DFT results

formula; symmetry; theory; ε(0)
Al2Ca5Sb6; Pbam, no. 55; r2SCAN and r2SCAN+rVV10; 17.8
RuRhSr2O8; P1, no. 1; r2SCAN and HSE06; 18.1
Bi3(Se2O5)(SeO3)3F; P21; r2SCAN; 15.2
Co2SrF6; P-31m, no. 162; r2SCAN+U and HSE06; 6.4
BiSb3Te6; Cm, no. 8; r2SCAN and r2SCAN+rVV10; 122.0
La4Si2O7S3; I4_1/amd, no. 141; r2SCAN; 18.0
monoclinic TaBiBa2O6; -; r2SCAN; 107.0
Zn4CdSe5; I-4m2, no. 119; r2SCAN; 9.7